Calculated properties

Formula	Symmetry	Case	Functional	Remark	Result	measured
hexagonal Ga2SeS	P-6m2, no. 187	+1% uniaxial strain along [1-100]	PBE+D3(BJ)	-	volume 23.3 Å³/atom	-
trigonal Zr2SeTe3	P3m1, no. 156	-1.2% uniaxial strain along [1-100]	rVV10	-	mean transverse strain 0.353 %	-
rutile WO2	P42/mnm	-	DFT-PBE	-	energy of formation -1.85 eV/atom	WO2 (P21/c): formation enthalpy = -570 kJ/mol (298 K)
triclinic Rb4FeGe2O7	P-1, no. 2	-	PBE+U	-	lattice constant a 6.517 Å; lattice constant b 7.376 Å; lattice constant c 7.449 Å	-
GaAlSb2	R3m	-	PET-MAD-S 1.6 (machine-learned potential)	-	shear modulus (Hill average) 27.06 GPa; Young's modulus (Hill average) 68.77 GPa; elastic constant C11 91.20 GPa; elastic constant C12 31.78 GPa; elastic constant C13 26.53 GPa; elastic constant C33 97.71 GPa	-
NbZr3O8	Pmmm	-	MACE-MPA-0 (machine-learned potential)	-	volume 11.2 Å³/atom	-
trigonal Ca5ZnO6	P-3m1, no. 164	-	GW (G0W0 from PBE)	-	theoretical band gap 5.31 eV	-
TaNO	C2/m	-1.6% uniaxial strain along [100]	DFT-PBEsol	doubtful	hole mass (harmonic mean over directions) 1.066 m_e	-
zincblende SnGe	-	-	r²SCAN+rVV10	-	energy of formation 0.03 eV/atom	-
monoclinic Sc2Ti2O7	C2/m, no. 12	-	MACE-MPA-0 (machine-learned potential)	-	volume 13.5 Å³/atom	-
monoclinic ZrTi3O8	Cm, no. 8	at 10 GPa	GFN1-xTB (tight binding)	-	theoretical band gap 2.05 eV	-
trigonal GaBPSb	P3m1, no. 156	-1.6% biaxial strain in the (10-10) plane	DFT (LDA)	-	lattice constant c 6.125 Å; density 5.336 g/cm³; mean distance to the nearest neighbour 2.116 Å; shortest distance from Sb to its first shell of neighbours 2.263 Å; longest distance from Sb to its first shell of neighbours 2.279 Å; strain normal to the (10-10) plane 0.675 %	-
Zn2Hg2S2TeSe	Pm	-	Stillinger-Weber (force field)	-	shear modulus (Hill average) 27.03 GPa; Young's modulus (Hill average) 71.75 GPa	-
TaWMo2Si8	I-4m2	+3% biaxial strain in the (001) plane	CHGNet 0.3.0 (machine-learned potential)	-	volume 14.2 Å³/atom	-
hexagonal HfReS2Se2	P-6m2, no. 187	+2.4% biaxial strain in the (0001) plane	DFT (LDA)	-	density of states within about 0.2 eV of the Fermi level 0.423 states/eV per atom	-
nickel chloride	-	2D sheet	r²SCAN+rVV10	-	net moment 0.67 μB/atom	-
monoclinic VO4	C2/c, no. 15	-	hybrid DFT (HSE06)	-	theoretical smallest direct gap 2.309 eV	-
tetragonal ZnSnSSe	P4/mmm, no. 123	-	DFT-PBE	-	density 5.497 g/cm³; mean distance to the nearest neighbour 2.783 Å; lattice constant a 3.936 Å; lattice constant c 5.754 Å; mean distance from the Zn site to its 6 nearest neighbours 2.815 Å	-
tetragonal SnTiSe4	I-4, no. 82	-	DFT-PBE	-	volume 31.9 Å³/atom	-
tetragonal FePtNi6	P4/mmm, no. 123	-	DFT-PBEsol	-	volume 11.2 Å³/atom	-
SmY	P63/mmc	-	DFT-PBEsol	not the ground state	longitudinal speed of sound in a polycrystal 2.931 km/s; transverse speed of sound in a polycrystal 1.725 km/s; elastic Debye temperature 178.9 K	-
orthorhombic Ta2VC3	Immm, no. 71	-1.2% biaxial strain in the (100) plane	PET-MAD-S 1.6 (machine-learned potential)	-	energy relative to the unstrained cell 4.952 meV/atom; mean in-plane stress, positive in tension -6.485 GPa	-
TaZn2	Fd-3m	-	DFT-PBE	-	volume 14.8 Å³/atom	-
trigonal HgZnSe2	P3m1, no. 156	+2% uniaxial strain along [0001], other dimensions held	Stillinger-Weber (force field)	-	energy relative to the unstrained cell 2.660 meV/atom; uniaxial stress, positive in tension 1.701 GPa	-